Calculated properties

At the DFT-HSE06 level, a substitutional silver dopant in diamond (carbon) (charge -1, spin 1, about C3v symmetry, nucleus: C with 4 C at 1.54 to 1.56 Å, 2.97 Å from the atom with the most spin, mean of 3 alike) shows an A(¹³C) principal value (smallest in magnitude) of 3.79 MHz, an intermediate-magnitude principal value of the ¹³C hyperfine tensor of 5.21 MHz, a largest-magnitude principal value of the ¹³C hyperfine tensor of 5.48 MHz and a core polarisation term of the ¹³C isotropic HFCC of -0.95 MHz.
At the DFT-HSE06 level, a substitutional fluorine impurity at the carbon site neighboring a substitutional vanadium impurity at the silicon site in 4H-carborundum (4H polytype, charge +3, spin 1/2, on the quasi-cubic site of C and the quasi-cubic site of Si, about C1 symmetry, nucleus: C with 3 Si at 1.86 to 1.87 Å and 1 V at 1.96 Å, 1.96 Å from the atom with the most spin) shows an A(¹³C) principal value (smallest in magnitude) of -6.69 MHz, an intermediate-magnitude principal value of the ¹³C hyperfine tensor of -16.6 MHz, a largest-magnitude principal value of the ¹³C hyperfine tensor of -18.6 MHz and a core polarisation term of the ¹³C isotropic HFCC of -0.53 MHz.
According to DFT-HSE06, C on B's site next to O on N's site in BN (F-43m) (charge +1, spin 1/2, about C3v symmetry, nucleus: C with 3 N at 1.44 Å, part of the defect and with the most spin) has an A(¹³C) principal value (smallest in magnitude) of 121 MHz, an intermediate-magnitude principal value of the ¹³C hyperfine tensor of 121 MHz, a largest-magnitude principal value of the ¹³C hyperfine tensor of 380 MHz and a core polarisation term of the ¹³C isotropic HFCC of -104 MHz.